Interstitial Pt in tetragonal BaTiO3 [P4mm] was studied in r2SCAN with HSE06 band edges (remark: the perfect host is probably unstable at 0 K; a lower state may be missing; a charge may not be stable; such peaks were too low in GaN), where its E<sub>em</sub> (radiative e⁻ capture, initial charge +3) equals 1.77 eV.
Within r2SCAN with HSE06 band edges, a rhenium-on-zirconium substitution in ordered Hf<sub>0.5</sub>Zr<sub>0.5</sub>O<sub>2</sub> [P2<sub>1</sub>, no. 4] (an ordered alloy) (remark: such peaks were too low in GaN) is found to have an emission peak energy for radiative hole capture in charge state 0 of 1.86 eV.